Simulation summary

formula	case	method	remark	result
clean TiN(100)	reaction Ru(C6H6)(chd) → Ru(chd)* + C6H6* (Ru(C6H6)(chd) = (benzene)(1,3-cyclohexadiene)ruthenium) at a full inhibitor layer of acetylacetone (enol) (bound by Hacac → C5H7O2* + ½ H2; 3.4 per nm²), less one molecule per cell,, 1.78 nm² supercell, gas pressure 10 Pa	transition-state theory on optB88-vdW//r2SCAN+rVV10	not checked against measurements; a by-product's leaving isn't counted; from a constrained structure, not a true saddle; its electronic state is in doubt; the product can fall back, so it assumes a further step that takes 1 s; with estimated vibrations	log10(net TOF / s⁻¹) at 150 °C, without competing reactions -15.9; log10(net TOF / s⁻¹) at 250 °C, without competing reactions -15.3; log10(net TOF / s⁻¹) at 350 °C, without competing reactions -14.9
W(110)-(2×1)-O (0.5 ML, threefold hollow sites)	reaction Hf(NEtMe)4 → C12H31HfN4* + H* (by C-H scission, on the surface's metal atoms; Hf(NEtMe)4 = tetrakis(ethylmethylamido)hafnium), 1.13 nm² supercell, gas pressure 10 Pa	transition-state theory on r2SCAN+rVV10	this method missed its lab check on sticking probabilities; assumes that the H is carried off; crowded by its periodic images; with estimated vibrations	log10(net TOF / s⁻¹) at 150 °C, without competing reactions 4.1; log10(net TOF / s⁻¹) at 250 °C, without competing reactions 4.1; log10(net TOF / s⁻¹) at 350 °C, without competing reactions 4.0; log10(net TOF / s⁻¹) at 450 °C, without competing reactions 4.0
Cu(111) (clean surface)	reaction [C6H13S]* + Hf(NMe2)4 → NMe2* + [C6H13S]Hf(NMe2)3 (Hf(NMe2)4 = tetrakis(dimethylamido)hafnium) at a full inhibitor layer of hexanethiol (bound by HexSH → C6H13S* + ½ H2; 6.1 per nm²), less one molecule per cell,, 1.48 nm² supercell, gas pressure 10 Pa	transition-state theory on r2SCAN+rVV10	not checked against measurements; from a constrained structure, not a true saddle; the final products' energy is unknown; with estimated vibrations	log10(net TOF / s⁻¹) at 150 °C, without competing reactions -64.0; log10(net TOF / s⁻¹) at 250 °C, without competing reactions -52.8; log10(net TOF / s⁻¹) at 350 °C, without competing reactions -45.2
a-Si3N4 slab terminated by NH2 (4.3 nm⁻²) and NH (4.3 nm⁻²)	reaction N-H* + Hf(NMe2)4 → N-Hf(NMe2)3* + HNMe2 (Hf(NMe2)4 = tetrakis(dimethylamido)hafnium) at a full inhibitor layer of trichloro(propyl)silane (bound by Si(nPr)Cl3 + H* → SiC3H7Cl2* + HCl; 2.6 per nm²), less one molecule per cell,, 1.16 nm² supercell, gas pressure 10 Pa	transition-state theory on r2SCAN+rVV10	not checked against measurements; its edge-sharing tetrahedra may be unusually reactive; one patch of a glass that a learned potential made; the slab has a lower form; with estimated vibrations	log10(net TOF / s⁻¹) at 150 °C, without competing reactions -14.0; log10(net TOF / s⁻¹) at 250 °C, without competing reactions -12.6; log10(net TOF / s⁻¹) at 350 °C, without competing reactions -11.7
a-SiO2 slab with 4.1 surface OH per nm²	reaction MoF6 → MoF5* + F* at a full inhibitor layer of butylphosphonic acid (bound by BuPO3H2 + OH* → PC4H10O3* + H2O; 3.4 per nm²), 1.45 nm² supercell, gas pressure 10 Pa	transition-state theory on r2SCAN+rVV10	not checked against measurements; an unconfirmed saddle; one patch of a glass that a learned potential made; the product can fall back, so it assumes a further step that takes 1 s; the slab has a lower form; with estimated vibrations	log10(net TOF / s⁻¹) at 250 °C, without competing reactions -13.9; log10(net TOF / s⁻¹) at 400 °C, without competing reactions -13.5; log10(net TOF / s⁻¹) at 550 °C, without competing reactions -13.3
amorphous TiO2 with 4.1 OH per nm²	reaction O-H* + Ru(tmm)(CO)3 → O-Ru(CO)3(tmm·H)* (Ru(tmm)(CO)3 = tricarbonyl(trimethylenemethane)ruthenium) at a full inhibitor layer of acetylacetone (enol) (bound by Hacac + OH* → C5H7O2* + H2O; 2.0 per nm²), less one molecule per cell,, 1.46 nm² cell, gas at 10 Pa	transition-state theory on HSE06-D3(BJ)//r2SCAN+rVV10	not checked against measurements; one patch of a glass that a learned potential made; the product can fall back, so it assumes a further step that takes 1 s; with estimated vibrations	log10(net TOF / s⁻¹) at 150 °C, without competing reactions -8.2; log10(net TOF / s⁻¹) at 250 °C, without competing reactions -9.3; log10(net TOF / s⁻¹) at 350 °C, without competing reactions -10.0
bare Mo(110)	reaction MoOCl4 → MoOCl3* + Cl* at a full inhibitor layer of bis(dimethylamino)dimethylsilane (bound by SiMe2(NMe2)2 → SiC6H17N2* + ½ H2; 2.0 per nm²), less one molecule per cell,, 1.54 nm² cell, gas at 10 Pa	transition-state theory on rev-vdW-DF2//r2SCAN+rVV10	not checked against measurements; other bonds change too; with estimated vibrations	log10(net TOF / s⁻¹) at 250 °C, without competing reactions 4.2; log10(net TOF / s⁻¹) at 400 °C, without competing reactions 4.1; log10(net TOF / s⁻¹) at 550 °C, without competing reactions 4.0
amorphous HfO2 with 6.7 OH per nm²	reaction O-H* + MoO2Cl2 → O-MoO2Cl* + HCl at a full inhibitor layer of (dimethylamino)trimethylsilane (bound by SiMe3(NMe2) + H* → SiC3H9* + C2H7N; 2.5 per nm²), less one molecule per cell,, 1.19 nm² cell, gas at 10 Pa	transition-state theory on HSE06-D3(BJ)//r2SCAN+rVV10	not checked against measurements; one patch of a glass that a learned potential made; with estimated vibrations	log10(net TOF / s⁻¹) at 250 °C, without competing reactions 4.2; log10(net TOF / s⁻¹) at 400 °C, without competing reactions 4.2; log10(net TOF / s⁻¹) at 550 °C, without competing reactions 4.0
amorphous MoO3, OH coverage 4.1 nm⁻² (native MoOx model)	reaction O-H* + Ru(EtCp)(NC4H4) → O-Ru(NC4H4)* + EtCpH (Ru(EtCp)(NC4H4) = (ethylcyclopentadienyl)(pyrrolyl)ruthenium), 1.46 nm² supercell, gas pressure 10 Pa	transition-state theory on optB88-vdW//r2SCAN+rVV10	r2SCAN+rVV10 missed its lab check on sticking probabilities; one patch of a glass that a learned potential made; with estimated vibrations	log10(net TOF / s⁻¹) at 150 °C, without competing reactions -7.5; log10(net TOF / s⁻¹) at 250 °C, without competing reactions -3.3; log10(net TOF / s⁻¹) at 350 °C, without competing reactions -2.3; log10(net TOF / s⁻¹) at 450 °C, without competing reactions -1.8
AlN(0001) with 75% of the surface Al atoms bearing NH2 and 25% bearing NH3	reaction N-H* + HfCl4 → N-HfCl3* + HCl, 1.00 nm² supercell, gas pressure 10 Pa	transition-state theory on r2SCAN+rVV10	this method missed its lab check on sticking probabilities; the polar slab has an unscreened field	log10(net TOF / s⁻¹) at 150 °C, without competing reactions 3.0; log10(net TOF / s⁻¹) at 250 °C, without competing reactions 4.0; log10(net TOF / s⁻¹) at 350 °C, without competing reactions 3.8; log10(net TOF / s⁻¹) at 450 °C, without competing reactions 3.4
a-Al2O3 slab with 7.2 surface OH per nm²	reaction O-H* + Ru(EtCp)(dmpd) → O-Ru(EtCp)* + Hdmpd (Ru(EtCp)(dmpd) = (2,4-dimethylpentadienyl)(ethylcyclopentadienyl)ruthenium), 1.11 nm² supercell, gas pressure 10 Pa	transition-state theory on rev-vdW-DF2//r2SCAN+rVV10	this method missed its lab check on sticking probabilities; crowded by its periodic images; one patch of a glass that a learned potential made; the slab has a lower form	log10(net TOF / s⁻¹) at 150 °C, without competing reactions -5.7; log10(net TOF / s⁻¹) at 250 °C, without competing reactions -5.1; log10(net TOF / s⁻¹) at 350 °C, without competing reactions -4.7; log10(net TOF / s⁻¹) at 450 °C, without competing reactions -4.4
wurtzite-structure (B4) CoO(0001) with 5.7 bridging OH per nm², standing in for the native oxide of cobalt	reaction C6H6N* + H2 → aniline + H* at a full inhibitor layer of aniline (bound by aniline + OH* → C6H6N* + H2O; 3.6 per nm²), 1.40 nm² supercell, gas pressure 10 Pa	transition-state theory on HSE06-D3(BJ)//r2SCAN+rVV10	r2SCAN+rVV10 missed its lab check on layers' densities and losses; includes a rearrangement of the surface; the reference surface relaxed to a lower form; the surface rearranged as it relaxed	log10(net TOF / s⁻¹) at 150 °C, without competing reactions -5.6; log10(net TOF / s⁻¹) at 250 °C, without competing reactions -3.1; log10(net TOF / s⁻¹) at 350 °C, without competing reactions -1.5; log10(net TOF / s⁻¹) at 450 °C, without competing reactions -0.7
Ru(0001) (clean surface)	reaction Ru(EtCp)2 → C14H17Ru* + H* (by C-H scission; Ru(EtCp)2 = bis(ethylcyclopentadienyl)ruthenium) at a full inhibitor layer of CF3COOH (bound by CF3COOH → C2O2F3* + ½ H2; 6.3 per nm²), less one molecule per cell,, 1.57 nm² supercell, gas pressure 10 Pa	transition-state theory on optB88-vdW//r2SCAN+rVV10	not checked against measurements; assumes that the H is carried off; the inhibitors move aside, over an unknown barrier; with estimated vibrations	log10(net TOF / s⁻¹) at 150 °C, without competing reactions -11.1; log10(net TOF / s⁻¹) at 250 °C, without competing reactions -9.3; log10(net TOF / s⁻¹) at 350 °C, without competing reactions -8.0
hydroxylated m-ZrO2(-111), bridging OH coverage 4.5 nm⁻²	reaction MoCl5 → MoCl4* + Cl* at a full inhibitor layer of (dimethylamino)trimethylsilane (bound by SiMe3(NMe2) + H* → SiC3H9* + C2H7N; 3.0 per nm²), less one molecule per cell,, 1.33 nm² supercell, gas pressure 10 Pa	transition-state theory on optB88-vdW//r2SCAN+rVV10	not checked against measurements; other bonds change too; the product can fall back, so it assumes a further step that takes 1 s; with estimated vibrations	log10(net TOF / s⁻¹) at 250 °C, without competing reactions -0.9; log10(net TOF / s⁻¹) at 400 °C, without competing reactions -0.9; log10(net TOF / s⁻¹) at 550 °C, without competing reactions -2.9
bare cubic TaN(100), distorted	reaction HfI4 → HfI3* + I*, 1.54 nm² cell, gas at 10 Pa	transition-state theory on optB88-vdW//r2SCAN+rVV10	r2SCAN+rVV10 missed its lab check on sticking probabilities; a structure isn't fully relaxed; its electronic state is in doubt; the ideal slab's distortion is peculiar to this cell; the product can fall back, so it assumes a further step that takes 1 s; the product is barely a minimum	log10(net TOF / s⁻¹) at 150 °C, without competing reactions -7.0; log10(net TOF / s⁻¹) at 250 °C, without competing reactions -5.5; log10(net TOF / s⁻¹) at 350 °C, without competing reactions -4.5; log10(net TOF / s⁻¹) at 450 °C, without competing reactions -3.8
a-InGaZnO4 slab with 6.9 surface OH per nm²	reaction [C6H6N]* + HfCl4 → Cl* + [C6H6N]HfCl3 at a full inhibitor layer of aniline (bound by aniline + OH* → C6H6N* + H2O; 4.3 per nm²), less one molecule per cell,, 1.16 nm² supercell, gas pressure 10 Pa	transition-state theory on r2SCAN+rVV10	not checked against measurements; from a constrained structure, not a true saddle; one patch of a glass that a learned potential made; the separated products may be too high; the slab has a lower form; with estimated vibrations	log10(net TOF / s⁻¹) at 150 °C, without competing reactions -0.9; log10(net TOF / s⁻¹) at 250 °C, without competing reactions 0.7; log10(net TOF / s⁻¹) at 350 °C, without competing reactions 1.2
disordered RuO2 on Ru(0001) with an OH density of 3.8 nm⁻² (ruthenium native-oxide model)	reaction O-H* + Hf(NMe2)4 → O-Hf(NMe2)3* + HNMe2 (Hf(NMe2)4 = tetrakis(dimethylamido)hafnium), 1.57 nm² supercell, gas pressure 10 Pa	transition-state theory on optB88-vdW//r2SCAN+rVV10	r2SCAN+rVV10 missed its lab check on sticking probabilities; a structure isn't fully relaxed; includes a change of the surface's moments; includes a rearrangement of the surface; its electronic state is in doubt; one patch of a glass that a learned potential made	log10(net TOF / s⁻¹) at 150 °C, without competing reactions 4.1; log10(net TOF / s⁻¹) at 250 °C, without competing reactions 4.1; log10(net TOF / s⁻¹) at 350 °C, without competing reactions 4.0; log10(net TOF / s⁻¹) at 450 °C, without competing reactions 4.0
a-Ta2O5 slab with 4.7 surface OH per nm²	reaction MoCl5 → MoCl4* + Cl* at a full inhibitor layer of aniline (bound by aniline + OH* → C6H6N* + H2O; 3.9 per nm²), less one molecule per cell,, 1.27 nm² supercell, gas pressure 10 Pa	transition-state theory on optB88-vdW//r2SCAN+rVV10	not checked against measurements; a product has no bond to the surface, and might desorb; an unconfirmed saddle; one patch of a glass that a learned potential made; the adsorbed precursor is ionized, so this holds only at about one per cell; the product can fall back, so it assumes a further step that takes 1 s; the slab has a lower form; with estimated vibrations	log10(net TOF / s⁻¹) at 250 °C, without competing reactions -5.0; log10(net TOF / s⁻¹) at 400 °C, without competing reactions -6.8; log10(net TOF / s⁻¹) at 550 °C, without competing reactions -7.9
H-covered Si0.5Ge0.5(100)-(2×1) in which both atoms of every dimer carry one H each	reaction Ge-H* + SiHCl3 → Ge-Cl* + SiH2Cl2, 1.22 nm² supercell, gas pressure 10 Pa	transition-state theory on r2SCAN+rVV10	this method missed its lab check on sticking probabilities; one random arrangement of the alloy	log10(net TOF / s⁻¹) at 150 °C, without competing reactions -13.6; log10(net TOF / s⁻¹) at 250 °C, without competing reactions -10.9; log10(net TOF / s⁻¹) at 350 °C, without competing reactions -9.1; log10(net TOF / s⁻¹) at 450 °C, without competing reactions -7.7